Calculated properties

r2SCAN+rVV10 run on SrSn2P2 (R-3m) finished: bulk modulus B0 = 51 GPa
r2SCAN+rVV10 run on BaMnSbF (P4/nmm) finished: bulk modulus B0 = 48 GPa